Simulation summary

Co2FeSi (space group Pm-3m) | PBEsol | density 7.897 g cm⁻³ | average distance from each atom to its closest neighbor 2.361 angstrom | cell parameter a 5.537 angstrom